| Formula | System | Functional | Calculated band gap [eV] |
|---|---|---|---|
| BeCN₂ | (100) slab, about 9 Å thick (on the ordered crystal's own axes), with Ge for the outermost C | GW (G0W0@r²SCAN) | 2.5 |